{"formula": "a-Zr0.73Hf0.27O0.819N0.787", "xc": "r²SCAN+rVV10", "remark": "a learned potential made the glass", "electronic dielectric constant ε_el": 6.31, "static dielectric constant κ": 33.4}